First-principles data

Q: What does PBEsol on r²SCAN geometries give for slip by 1/2[1-10] on the (111) plane in CoSi2 (cobalt disilicide) (Fm-3m, cubic) (between atomic planes 1.52 Å apart, under 3% tensile strain along the plane's normal, counting the work against that constant stress) (remark: not checked against measurements)?
A: The unstable SFE with both in-plane and out-of-plane relaxation is 1572 mJ/m².